First-principles data

Compound  Case  Functional  Remark  Initial-state O 1s binding-energy shift (relative to its element's mean in the defect-free film) [eV]  Initial-state O 1s binding-energy shift (relative to the same atom without the defect) [eV]
a-InGaZnO (In:Ga:Zn = 3:2:1)  O atom (bonded to 2 In and 2 Ga; 3.51 Å from the defect) at an O vacancy with two H 2.1 and 4.1 Å away (charge +2; as one H on metal and a hydroxyl; the missing O was bonded to 1 In and 2 Ga; the metals nearest to the vacant site are Ga at 2.4 Å, In at 2.5 Å, Ga at 2.6 Å, In at 3.2 Å and In at 3.3 Å)  DFT (r2SCAN)  not checked against measurements; a learned potential made the glass; without the cell's charged background, about 0.2 eV higher per unit of positive charge; with the core hole its sign may differ  0.11  0.26
a-InGaZnO (In:Ga:Zn = 2:3:1)  O atom (bonded to 2 In, 1 Ga and 1 Zn; to 1 In, 1 Ga and 1 Zn without the defect; 3.40 Å from the defect) at an O vacancy with one H 2.9 Å away (charge -1; as H on metal; the missing O was bonded to 2 In and 2 Ga; the metals nearest to the vacant site are Zn at 0.9 Å, In at 2.2 Å, In at 2.4 Å, Ga at 2.6 Å and Zn at 3.4 Å)  DFT (r2SCAN)  not checked against measurements; a learned potential made the glass; metals trap two of the electrons, and in HSE06 such forms are almost never as stable as charge +1; without the cell's charged background, about 0.2 eV higher per unit of positive charge; with the core hole its sign may differ  -0.07  0.00
a-InGaZnO (In:Ga:Zn = 10:1:1)  O atom (bonded to 3 In and 1 Ga; 2.79 Å from the defect) at an O vacancy (charge +2; the missing O was bonded to 4 In; nearest metals In at 2.0 Å, In at 2.2 Å, In at 2.3 Å, In at 2.3 Å and Ga at 3.4 Å)  DFT (r2SCAN)  not checked against measurements; a learned potential made the glass; without the cell's charged background, about 0.2 eV higher per unit of positive charge; with the core hole its sign may differ  0.09  -0.02
a-InGaZnO (In:Ga:Zn = 3:1:2)  O atom (bonded to 1 In, 1 Ga and 1 Zn; 1.72 Å from the defect) at an O vacancy holding two H (charge +2; as one H on metal and a hydroxyl; the missing O was bonded to 1 In and 2 Zn; nearest metals Zn at 1.9 Å, Zn at 2.0 Å, In at 2.1 Å, In at 3.3 Å and Ga at 3.4 Å)  DFT (r2SCAN)  not checked against measurements; a learned potential made the glass; without the cell's charged background, about 0.2 eV higher per unit of positive charge; with the core hole its sign may differ  0.22  0.45
amorphous indium-gallium oxide (1:2 In:Ga)  O atom (bonded to 1 In and 2 Ga; to 2 Ga without the defect; 2.63 Å from the defect) at interstitial H (charge -1; as H on metal; nearest metals Ga at 1.5 Å, Ga at 1.9 Å, Ga at 2.8 Å, In at 3.0 Å and Ga at 3.1 Å)  DFT (r2SCAN)  not checked against measurements; a learned potential made the glass; usually not the lowest form at this charge; without the cell's charged background, about 0.2 eV higher per unit of positive charge; with the core hole its sign may differ  -0.61  -0.25
amorphous In-Zn oxide (In:Zn = 1:3)  O atom (bonded to 4 Zn; 3.22 Å from the defect) at interstitial H (charge +1; as a hydroxyl; nearest metals Zn at 2.4 Å, Zn at 2.5 Å, Zn at 2.7 Å, In at 2.8 Å and Zn at 3.0 Å)  DFT (r2SCAN)  not checked against measurements; a learned potential made the glass; without the cell's charged background, about 0.2 eV higher per unit of positive charge; with the core hole its sign may differ  0.03  0.06
amorphous indium-zinc oxide (1:5 In:Zn)  O atom (bonded to 2 In and 2 Zn; 3.26 Å from the defect) at an O vacancy (charge 0; the missing O was bonded to 1 In and 3 Zn; nearest metals Zn at 1.5 Å, Zn at 2.0 Å, Zn at 2.4 Å, In at 2.5 Å and Zn at 3.1 Å)  DFT (r2SCAN)  not checked against measurements; a learned potential made the glass; with the core hole its sign may differ  -0.07  0.17
amorphous InGaZnO4 of low density (4.75 g/cm³)  O atom (bonded to 2 In and 1 Ga; 3.50 Å from the defect) at an O vacancy with one H 4.3 Å away (charge +1; as H on metal; the missing O was bonded to 2 In and 1 Ga; the metals nearest to the vacant site are Ga at 1.9 Å, In at 2.4 Å, In at 2.9 Å, Zn at 3.3 Å and Zn at 4.0 Å)  DFT (r2SCAN)  not checked against measurements; a learned potential made the glass; without the cell's charged background, about 0.2 eV higher per unit of positive charge; with the core hole its sign may differ  0.11  0.17
a-InGaZnO (In:Ga:Zn = 4:1:1)  O atom (bonded to 3 In and 1 Zn; 3.18 Å from the defect) at an O vacancy holding one H (charge +1; as H on metal; the missing O was bonded to 2 In and 1 Ga; nearest metals Ga at 1.7 Å, In at 2.4 Å, In at 2.6 Å, In at 3.3 Å and In at 3.6 Å)  DFT (r2SCAN)  not checked against measurements; a learned potential made the glass; without the cell's charged background, about 0.2 eV higher per unit of positive charge; with the core hole its sign may differ  0.24  0.09
amorphous indium-gallium oxide (2:1 In:Ga)  O atom (of a hydroxyl; neighbours Ga at 1.86 Å (which has 5 O), In at 2.16 Å (5 O); H at 1.026 Å; 1.03 Å from the defect) at interstitial H (charge +1; as a hydroxyl; nearest metals In at 2.3 Å, Ga at 2.4 Å, Ga at 2.7 Å, In at 3.0 Å and In at 3.2 Å)  DFT (r2SCAN)  not checked against measurements; a learned potential made the glass; without the cell's charged background, about 0.2 eV higher per unit of positive charge; with the core hole its sign may differ  0.54  0.88
amorphous indium-zinc oxide (5:1 In:Zn)  O atom (bonded to 4 In; 3.45 Å from the defect) at an O vacancy holding one H (charge +1; as H on metal; the missing O was bonded to 3 In; nearest metals In at 1.9 Å, In at 2.0 Å, In at 2.1 Å, Zn at 3.5 Å and In at 3.5 Å)  DFT (r2SCAN)  not checked against measurements; a learned potential made the glass; without the cell's charged background, about 0.2 eV higher per unit of positive charge; with the core hole its sign may differ  0.00  -0.24
amorphous gallium-zinc oxide (2:1 Ga:Zn)  O atom (bonded to 2 Ga and 1 Zn; 3.73 Å from the defect) at an O vacancy with one H 2.2 Å away (charge -1; as H on metal; the missing O was bonded to 2 Ga and 1 Zn; the metals nearest to the vacant site are Ga at 1.2 Å, Zn at 1.9 Å, Ga at 2.4 Å, Ga at 2.7 Å and Zn at 3.1 Å)  DFT (r2SCAN)  not checked against measurements; a learned potential made the glass; metals trap two of the electrons; without the cell's charged background, about 0.2 eV higher per unit of positive charge; with the core hole its sign may differ  -0.05  -0.36
a-InGaZnO (In:Ga:Zn = 2:1:1)  O atom (bonded to 3 In and 1 Ga; 3.55 Å from the defect) at interstitial H (charge +1; as a hydroxyl; nearest metals Ga at 2.3 Å, In at 2.6 Å, In at 2.8 Å, Ga at 3.1 Å and In at 3.2 Å)  DFT (r2SCAN)  not checked against measurements; a learned potential made the glass; includes a lasting rearrangement of the glass; without the cell's charged background, about 0.2 eV higher per unit of positive charge; with the core hole its sign may differ  0.18  0.06
amorphous Ga-Zn oxide (Ga:Zn = 1:2)  O atom (bonded to 4 Zn; to 1 Ga and 2 Zn without the defect; 3.64 Å from the defect) at interstitial H (charge -1; as a hydroxyl; nearest metals Ga at 2.4 Å, Ga at 2.5 Å, Zn at 2.8 Å, Ga at 2.8 Å and Zn at 3.3 Å)  DFT (r2SCAN)  not checked against measurements; a learned potential made the glass; it may ionize in a larger cell; metals trap two of the electrons, and in HSE06 such forms are almost never as stable as charge +1; includes a lasting rearrangement of the glass; without the cell's charged background, about 0.2 eV higher per unit of positive charge; with the core hole its sign may differ  -0.44  0.42
amorphous In-Ga-Zn oxide (In:Ga:Zn = 1:2:1)  O atom (bonded to 2 Ga and 2 Zn; 2.72 Å from the defect) at an O vacancy holding one H (charge -1; as H on metal; the missing O was bonded to 2 Ga and 1 Zn; nearest metals Ga at 1.4 Å, Ga at 2.1 Å, Zn at 2.6 Å, Ga at 2.9 Å and Ga at 3.1 Å)  DFT (r2SCAN)  not checked against measurements; a learned potential made the glass; it may ionize in a larger cell; metals trap two of the electrons, and in HSE06 such forms are almost never as stable as charge +1; without the cell's charged background, about 0.2 eV higher per unit of positive charge; with the core hole its sign may differ  0.24  -0.09
amorphous Ga-Zn oxide (Ga:Zn = 1:5)  O atom (bonded to 4 Zn; 3.00 Å from the defect) at interstitial H (charge -1; as H on metal; nearest metals Zn at 1.7 Å, Zn at 1.8 Å, Zn at 2.8 Å, Zn at 3.3 Å and Zn at 3.4 Å)  DFT (r2SCAN)  not checked against measurements; a learned potential made the glass; usually not the lowest form at this charge; without the cell's charged background, about 0.2 eV higher per unit of positive charge; with the core hole its sign may differ  0.07  -0.17
a-InGaZnO (In:Ga:Zn = 3:1:1)  O atom (bonded to 2 In and 1 Ga; 3.26 Å from the defect) at an O vacancy (charge +2; the missing O was bonded to 3 In; nearest metals In at 2.2 Å, In at 2.5 Å, In at 3.1 Å, Ga at 3.5 Å and In at 3.5 Å)  DFT (r2SCAN)  not checked against measurements; a learned potential made the glass; without the cell's charged background, about 0.2 eV higher per unit of positive charge; with the core hole its sign may differ  -0.10  -0.06
a-InGaZnO (In:Ga:Zn = 1:1:2)  O atom (bonded to 1 In, 1 Ga and 2 Zn; 3.22 Å from the defect) at an O vacancy holding two H (charge +2; as one H on metal and a hydroxyl; the missing O was bonded to 2 In and 2 Zn; nearest metals Zn at 1.9 Å, In at 2.2 Å, In at 2.5 Å, Zn at 2.6 Å and Ga at 3.3 Å)  DFT (r2SCAN)  not checked against measurements; a learned potential made the glass; without the cell's charged background, about 0.2 eV higher per unit of positive charge; with the core hole its sign may differ  0.25  0.07
amorphous indium-gallium oxide (1:5 In:Ga)  O atom (bonded to 1 In and 2 Ga; 3.99 Å from the defect) at an O vacancy holding one H (charge -1; as H on metal; the missing O was bonded to 1 In and 2 Ga; nearest metals Ga at 1.8 Å, In at 2.1 Å, Ga at 2.1 Å, Ga at 3.4 Å and Ga at 3.6 Å)  DFT (r2SCAN)  not checked against measurements; a learned potential made the glass; metals trap two of the electrons, and in HSE06 such forms are almost never as stable as charge +1; without the cell's charged background, about 0.2 eV higher per unit of positive charge; with the core hole its sign may differ  0.20  -0.10
amorphous In2O3  O atom (bonded to 4 In; 3.91 Å from the defect) at an O vacancy holding two H (charge 0; as two H on metals; the missing O was bonded to 3 In; nearest metals In at 2.2 Å, In at 2.3 Å, In at 2.4 Å, In at 3.2 Å and In at 3.2 Å)  DFT (r2SCAN)  not checked against measurements; a learned potential made the glass; with the core hole its sign may differ  0.22  -0.03
amorphous gallium-zinc oxide (1:1 Ga:Zn)  O atom (bonded to 2 Ga and 1 Zn; 1.95 Å from the defect) at interstitial H (charge -1; as a hydroxyl; nearest metals Zn at 2.5 Å, Ga at 2.6 Å, Ga at 2.6 Å, Zn at 2.7 Å and Zn at 2.9 Å)  DFT (r2SCAN)  not checked against measurements; a learned potential made the glass; metals trap two of the electrons; without the cell's charged background, about 0.2 eV higher per unit of positive charge; with the core hole its sign may differ  -0.08  0.17
a-InGaZnO (In:Ga:Zn = 2:1:2)  O atom (bonded to 1 In, 1 Ga and 2 Zn; 3.32 Å from the defect) at interstitial H (charge +1; as a hydroxyl; nearest metals In at 2.6 Å, Zn at 2.7 Å, In at 2.7 Å, Ga at 2.7 Å and In at 3.0 Å)  DFT (r2SCAN)  not checked against measurements; a learned potential made the glass; without the cell's charged background, about 0.2 eV higher per unit of positive charge; with the core hole its sign may differ  0.34  0.13
amorphous In-Ga-Zn oxide (In:Ga:Zn = 2:1:3)  O atom (bonded to 2 In, 1 Ga and 1 Zn; 3.07 Å from the defect) at an O vacancy holding one H (charge +1; as H on metal; the missing O was bonded to 2 In and 2 Zn; nearest metals Zn at 2.0 Å, In at 2.3 Å, In at 2.3 Å, Zn at 3.0 Å and Zn at 3.1 Å)  DFT (r2SCAN)  not checked against measurements; a learned potential made the glass; without the cell's charged background, about 0.2 eV higher per unit of positive charge; with the core hole its sign may differ  0.27  0.19
a-InGaZnO (In:Ga:Zn = 5:1:3)  O atom (neighbours Zn at 1.88 Å (which has 3 O), Zn at 2.05 Å (5 O), In at 2.07 Å (4 O); H at 2.26 Å; 2.26 Å from the defect) at an O vacancy with one H 3.8 Å away (charge -1; as H on metal; the missing O was bonded to 1 Ga and 2 Zn; the metals nearest to the vacant site are In at 1.6 Å, In at 1.8 Å, Zn at 1.9 Å, Zn at 3.5 Å and In at 3.6 Å)  DFT (r2SCAN)  not checked against measurements; a learned potential made the glass; it may ionize in a larger cell; metals trap two of the electrons, and in HSE06 such forms are almost never as stable as charge +1; without the cell's charged background, about 0.2 eV higher per unit of positive charge; with the core hole its sign may differ  -0.95  -0.82
a-InGaZnO (In:Ga:Zn = 1:3:6)  O atom (bonded to 1 Ga and 2 Zn; 2.71 Å from the defect) at an O vacancy with one H 3.6 Å away (charge -1; as H on metal; the missing O was bonded to 4 Zn; the metals nearest to the vacant site are Zn at 1.6 Å, In at 1.6 Å, Zn at 1.9 Å, Zn at 3.3 Å and Zn at 3.5 Å)  DFT (r2SCAN)  not checked against measurements; a learned potential made the glass; metals trap two of the electrons, and in HSE06 such forms are almost never as stable as charge +1; without the cell's charged background, about 0.2 eV higher per unit of positive charge; with the core hole its sign may differ  -0.59  -0.13
amorphous indium-zinc oxide (1:1 In:Zn)  O atom (neighbours Zn at 1.95 Å (which has 4 O), Zn at 1.95 Å (4 O), In at 2.08 Å (6 O), In at 2.53 Å (5 O); 2.95 Å from the defect) at an O vacancy holding one H (charge -1; as H on metal; the missing O was bonded to 1 In and 2 Zn; nearest metals Zn at 1.7 Å, Zn at 1.9 Å, In at 2.1 Å, Zn at 3.3 Å and Zn at 3.5 Å)  DFT (r2SCAN)  not checked against measurements; a learned potential made the glass; it may ionize in a larger cell; metals trap two of the electrons, and in HSE06 such forms are almost never as stable as charge +1; without the cell's charged background, about 0.2 eV higher per unit of positive charge; with the core hole its sign may differ  0.02  0.41
amorphous Ga-Zn oxide (Ga:Zn = 5:1)  O atom (of a hydroxyl; neighbours Ga at 1.86 Å (which has 4 O), Ga at 2.04 Å (5 O); H at 1.007 Å; 1.01 Å from the defect) at interstitial H (charge +1; as a hydroxyl; nearest metals Ga at 2.3 Å, Ga at 2.5 Å, Zn at 2.6 Å, Ga at 2.6 Å and Zn at 3.1 Å)  DFT (r2SCAN)  not checked against measurements; a learned potential made the glass; without the cell's charged background, about 0.2 eV higher per unit of positive charge; with the core hole its sign may differ  0.52  0.90
amorphous Ga2O3  O atom (bonded to 3 Ga; 2.39 Å from the defect) at an O vacancy (charge 0; the missing O was bonded to 4 Ga; nearest metals Ga at 1.2 Å, Ga at 1.7 Å, Ga at 2.2 Å, Ga at 2.5 Å and Ga at 3.5 Å)  DFT (r2SCAN)  not checked against measurements; a learned potential made the glass; with the core hole its sign may differ  -0.19  0.31
amorphous indium-zinc oxide (1:2 In:Zn)  O atom (bonded to 2 In and 1 Zn; 3.02 Å from the defect) at an O vacancy (charge +2; the missing O was bonded to 2 In and 2 Zn; nearest metals Zn at 2.2 Å, In at 2.5 Å, In at 2.6 Å, Zn at 2.7 Å and Zn at 3.1 Å)  DFT (r2SCAN)  not checked against measurements; a learned potential made the glass; without the cell's charged background, about 0.2 eV higher per unit of positive charge; with the core hole its sign may differ  0.23  0.15
amorphous indium-zinc oxide (2:1 In:Zn)  O atom (of a hydroxyl; neighbours In at 2.21 Å (which has 6 O), In at 2.30 Å (5 O), In at 2.37 Å (6 O); H at 0.970 Å; 0.97 Å from the defect) at interstitial H (charge +1; as a hydroxyl; nearest metals In at 2.6 Å, In at 2.6 Å, In at 2.9 Å, In at 3.4 Å and In at 3.5 Å)  DFT (r2SCAN)  not checked against measurements; a learned potential made the glass; without the cell's charged background, about 0.2 eV higher per unit of positive charge; with the core hole its sign may differ  1.05  1.69
amorphous In-Ga-Zn oxide (In:Ga:Zn = 4:2:3)  O atom (neighbours Ga at 1.91 Å (which has 4 O), Zn at 2.00 Å (3 O), In at 2.13 Å (5 O); 2.35 Å from the defect) at an O vacancy with one H 3.7 Å away (charge -1; as H on metal; the missing O was bonded to 1 In, 1 Ga and 2 Zn; the metals nearest to the vacant site are Zn at 1.6 Å, In at 2.0 Å, In at 2.2 Å, Zn at 2.3 Å and Ga at 3.0 Å)  DFT (r2SCAN)  not checked against measurements; a learned potential made the glass; it may ionize in a larger cell; metals trap two of the electrons, and in HSE06 such forms are almost never as stable as charge +1; without the cell's charged background, about 0.2 eV higher per unit of positive charge; with the core hole its sign may differ  -0.11  -0.95
a-InGaZnO (In:Ga:Zn = 1:4:1)  O atom (bonded to 2 In and 2 Ga; to 1 In, 2 Ga and 1 Zn without the defect; 3.00 Å from the defect) at an O vacancy (charge 0; the missing O was bonded to 1 In and 2 Ga; nearest metals In at 1.2 Å, Ga at 1.6 Å, Ga at 3.2 Å, Ga at 3.3 Å and Ga at 3.4 Å)  DFT (r2SCAN)  not checked against measurements; a learned potential made the glass; includes a lasting rearrangement of the glass; with the core hole its sign may differ  -0.09  -0.43